DFT results

According to LDA, tetragonal PtAg₃Zn₄ (P4/mmm, #123) has a near-Fermi-level density of states (DOS, window half-width ≈ 0.2 eV) of 0.291 states/eV per atom. At the mTASK level, trigonal Hg₂PdCu₃ (P-3m1, #164) shows a near-Fermi-level density of states (DOS, window half-width ≈ 0.2 eV) of 0.291 states/eV per atom. At the AM05 level, orthorhombic Ru₂CuAl (Pmmm, #47) (with the lattice vectors of Pt₂CuAl) shows a near-Fermi-level density of states (DOS, window half-width ≈ 0.2 eV) of 1.423 states/eV per atom and a ⟨vF⟩ of 2.945 10⁵ m/s. According to OFR2, hexagonal YPd₂Al (P6₃/mmc, #194) (P = 9 GPa) has a near-Fermi-level density of states (DOS, window half-width ≈ 0.2 eV) of 0.540 states/eV per atom. At the LAK level, RuIrGa2 (Fm-3m) shows a near-Fermi-level density of states (DOS, window half-width ≈ 0.2 eV) of 0.252 states/eV per atom. According to r2SCAN, tetragonal SrLa₂Ga₃ (P4/mmm, #123) has a near-Fermi-level density of states (DOS, window half-width ≈ 0.2 eV) of 0.551 states/eV per atom. At the r2SCAN level, trigonal LuAu₂AgGa₂ (P-3m1, #164) shows a near-Fermi-level density of states (DOS, window half-width ≈ 0.2 eV) of 0.384 states/eV per atom, a direction-averaged ωp of 6.503 eV, a bare in-plane plasma frequency ωp,ab of 6.382 eV, an ωp ∥ c of 6.738 eV, an orientation-averaged ρλ product of 10.60 10⁻¹⁶ Ω m² and a basal-plane resistivity scaling figure of merit (ρ0λ) of 10.66 10⁻¹⁶ Ω m². At the PBEsol+SOC level, epsilon-nickel nitride shows a near-Fermi-level density of states (DOS, window half-width ≈ 0.2 eV) of 0.607 states/eV per atom. According to rSCAN, orthorhombic SnSi₃ (Pmma, #51) has a near-Fermi-level density of states (DOS, window half-width ≈ 0.2 eV) of 0.088 states/eV per atom. According to PBEsol, orthorhombic HfTi₂N₂ (Immm, #71) has a near-Fermi-level density of states (DOS, window half-width ≈ 0.2 eV) of 0.385 states/eV per atom, a Voigt–Reuss–Hill shear modulus of 141.8 GPa, a modulus of elasticity (Hill average) of 348.4 GPa, a Poisson's ratio (Voigt–Reuss–Hill average) of 0.229, an aggregate compressional wave velocity VP of 6.964 km s⁻¹ and a polycrystalline transverse sound velocity of 4.131 km s⁻¹. At the PBEsol+D3(BJ) level, orthorhombic InTeS (Cmcm, #63) (P = 3 GPa) (remark: doubtful: the result may owe much to the strain of another method's geometry) shows a near-Fermi-level density of states (DOS, window half-width ≈ 0.2 eV) of 0.192 states/eV per atom. At the HSE06 level, orthorhombic HfZr₂O (Cmmm, #65) shows a near-Fermi-level density of states (DOS, window half-width ≈ 0.2 eV) of 0.359 states/eV per atom and a ⟨vF⟩ of 5.074 10⁵ m/s. According to MS1, tetragonal LaFe₂C₂ (I4/mmm, #139) (+3% isotropic strain within the (001) plane) has a near-Fermi-level density of states (DOS, window half-width ≈ 0.2 eV) of 0.501 states/eV per atom, an E(ε) − E(0) of 14.26 meV per atom and a mean in-plane stress (negative in compression) of 7.203 GPa. At the rev-vdW-DF2 level, trigonal Lu₃AsS₂ (P-3m1, #164) shows a near-Fermi-level density of states (DOS, window half-width ≈ 0.2 eV) of 0.344 states/eV per atom. At the HISS level, tetragonal SrMgZnGa₂ (I-4m2, #119) shows a near-Fermi-level density of states (DOS, window half-width ≈ 0.2 eV) of 0.347 states/eV per atom. According to r2SCAN, Ta₂GaC MAX phase (P6₃/mmc, #194) has a near-Fermi-level density of states (DOS, window half-width ≈ 0.2 eV) of 0.356 states/eV per atom. According to WC, orthorhombic HfZr₃ (Pmm2, #25) has a near-Fermi-level density of states (DOS, window half-width ≈ 0.2 eV) of 1.045 states/eV per atom. According to HSE06, hexagonal ZnSc₄C₂S (P-6m2, #187) has a near-Fermi-level density of states (DOS, window half-width ≈ 0.2 eV) of 0.483 states/eV per atom. According to PBEsol, cubic MgY₃S (Pm-3m, #221) has a near-Fermi-level density of states (DOS, window half-width ≈ 0.2 eV) of 0.865 states/eV per atom, a Voigt–Reuss–Hill shear modulus of 39.18 GPa, a modulus of elasticity (Hill average) of 97.24 GPa, a C11 of 149.5 GPa, a C12 of 19.05 GPa and a C44 of 27.49 GPa. At the LDA level, CuGeSbTe (R3m) (+1.2% shear strain between [0001] and [11-20]) shows a near-Fermi-level density of states (DOS, window half-width ≈ 0.2 eV) of 0.213 states/eV per atom and a ⟨vF⟩ of 5.024 10⁵ m/s. At the LDA level, tetragonal Ti₂Co (I4/mmm, #139) shows a near-Fermi-level density of states (DOS, window half-width ≈ 0.2 eV) of 1.035 states/eV per atom, a ⟨vF⟩ of 2.479 10⁵ m/s and a maximum spin magnetic moment on a single atom of 0.000 Bohr magnetons. According to HSE12s, trigonal Zr₃S₄Te₂ (P3m1, #156) (-2% isotropic strain within the (0001) plane) has a near-Fermi-level density of states (DOS, window half-width ≈ 0.2 eV) of 0.199 states/eV per atom. At the mBEEF level, tetragonal Ta₃Au₂ (I4/mmm, #139) shows a near-Fermi-level density of states (DOS, window half-width ≈ 0.2 eV) of 0.590 states/eV per atom. At the r2SCAN level, SrAlO3 (Pm-3m) (+3% shear strain between [110] and [001]) shows a near-Fermi-level density of states (DOS, window half-width ≈ 0.2 eV) of 0.725 states/eV per atom, an E(ε) − E(0) of 2.366 meV per atom and a shear component of the stress tensor of 2.388 GPa.